DFT results

Task: estimate the PBEsol at r2SCAN's lattice result for C on Si's site next to Sb on Si's site in diamond cubic Si (Fd-3m) (charge -1, Cs but nearly C3v symmetry, local vibrational mode: the 2nd highest of 2).
Answer: ω_harm (64-site cell, 1 k-point) 672 1/cm